With r²SCAN+rVV10, we obtain for a neutral Pt vacancy (next to 10 Ni and 2 Pt) in Pt3Ni5 (Cmmm) (32-atom cell, Pt-rich) (remark: doubtful: it includes the strain energy of another functional's geometry) a defect formation enthalpy ΔH_f of 2.0 eV.
Calculations on SnCa6SiNF (F-43m) with BEEF-vdW (remark: doubtful: the gap is so narrow that the bands may be inverted) yield a conduction-band effective mass of 0.06 m_e.
Calculations on Ga3Al3Cu2Fe4 (I4/mmm) with r2SCAN yield an average DOS within approximately ±0.4 eV of the Fermi level of 0.655 states/eV per atom, a spin polarization near E_F of -54.78 % and a maximum site-projected spin moment of 1.934 μB.
With HSE06, we obtain for a (110)-oriented Cd2BeO3 surface (Cmc21) (film 10.0 angstroms in thickness) an IP of 6.1 eV.
Calculations on Ni4Ru3CoSi4 (Pm) with r2SCAN yield a mean nearest-neighbour (NN) distance of cobalt for a coordination number of 13 of 2.617 Å and a mean nearest-neighbour (NN) distance of ruthenium for a coordination number of 13 of 2.641 Å.
With HSE06, we obtain for a substitutional Sb impurity at the As site (next to 6 Ti) in NbTiCAs (P-6m2) (1 in every 8 substituted) (remark: doubtful: it includes the strain energy of another functional's geometry) a substitution energy E_sub of 1.4 eV.
With PBEsol, we obtain for a (100)-oriented Zr3Ca2O8 surface (C2/m) (film 10.5 angstroms in thickness) an IP of 4.5 eV.
With TPSS, we obtain for PoSbBr (P3m1) (remark: doubtful: it includes the strain energy of another functional's geometry) a ΔH_f of -0.4 eV atom⁻¹.